Calculated properties

| Compound | Case | Theory | r(Cl–H) of the scissile bond [Å] | Mayer bond index of the Cl-H bond that the reaction cleaves | Ir–Cl distance (bond formed in the reaction) [Å] | Mayer bond order of the Ir–Cl bond formed in the reaction | Ir–H distance (bond formed in the reaction) [Å] | Mayer bond order of the Ir–H bond formed in the reaction |
|---|---|---|---|---|---|---|---|---|
| the reactant complex of the gas-phase oxidative addition Ir(EtCp)(CO) + HCl → IrH(EtCp)Cl(CO) | triplet | ωB97X-D3(BJ) | 1.33 | 0.82 | 3.52 | 0.07 | 2.20 | 0.17 |